Computed values

A (0001)-oriented surface of corundum-type Ga$_{2}$O$_{3}$ (4.5 Å thick film) was studied in SevenNet-l3i5+D3(BJ) (machine-learned potential), where its specific surface energy equals 1.32 J m⁻².
Within HSE06, a (001)-oriented surface of monoclinic ordered KTe$_{0.5}$Se$_{1.5}$ (P2$_{1}$/c, #14) (18.8 Å thick film) is found to have a specific surface energy of 0.10 J m⁻².
The (10-10) surface of Mg3Ir2RhGa3 (P-62m) (6.3 Å film) was studied in LDA (remark: doubtful: it includes the strain energy of another functional's geometry), where its specific surface energy equals 1.94 J m⁻².
Within HSE06, a (110)-oriented surface of orthorhombic Ni$_{2}$CuAl (Pmmm, #47) (4.1 Å thick film) (remark: doubtful: it includes the strain energy of another functional's geometry) is found to have a specific surface energy of 1.70 J m⁻².
Within r2SCAN, a (100)-oriented surface of tetragonal YCoRuGe$_{2}$ (I$\bar{4}$m2, #119) (4.0 Å thick film) (remark: doubtful: it includes the strain energy of another functional's geometry) is found to have a specific surface energy of 1.68 J m⁻².
Within HSE06, a (110)-oriented surface of cubic ZnInSn (F$\bar{4}$3m, #216) (18.6 Å thick film) (remark: doubtful: it includes the strain energy of another functional's geometry) is found to have a specific surface energy of 0.44 J m⁻².
A (11$\bar{2}$0)-oriented surface of hexagonal LaNiSb (P6$_{3}$/mmc, #194) (10.9 Å thick film) was studied in MS-PBEl (remark: doubtful: it includes the strain energy of another functional's geometry), where its specific surface energy equals 1.11 J m⁻².
The (10-10) surface of Y3AsS2 (P-3m1) (6.8 Å film) was studied in HSE06 (remark: doubtful: it includes the strain energy of another functional's geometry), where its specific surface energy equals 1.17 J m⁻².
A (0001)-oriented surface of hexagonal MnPt$_{3}$ (P6$_{3}$/mmc, #194) (9.0 Å thick film) was studied in HSE06 (remark: doubtful: it includes the strain energy of another functional's geometry), where its specific surface energy equals 1.54 J m⁻².
A (0001)-oriented surface of rhombohedral La$_{2}$Pd$_{6}$B (R$\bar{3}$m, #166) (10.3 Å thick film) was studied in r2SCAN+SOC (remark: doubtful: it includes the strain energy of another functional's geometry), where its specific surface energy equals 0.94 J m⁻².
The (010) surface of Co2PtNi3 (Amm2) (3.9 Å film) was studied in PET-OMat-S (machine-learned potential) (remark: doubtful: the cell's symmetry or starting geometry may have kept it from a lower structure), where its specific surface energy equals 2.26 J m⁻².
A (100)-oriented surface of tetragonal BaZn$_{2}$Si$_{2}$ (I4/mmm, #139) (8.9 Å thick film) was studied in r2SCAN+SOC, where its specific surface energy equals 0.84 J m⁻².